Computed values

a free-standing (001) film of 3 cation layers cut from brookite (Pbca) TiO2, indexed on a 9.2 × 5.4 × 5.1 Å cell, bare; HSE06 on r2SCAN+rVV10 geometries (remark: this method missed its lab check; it may have no barrier to the lower form; only metastable; the k-mesh can miss a band edge); IE from the bulk valence band edge (two-face mean): 8.20 eV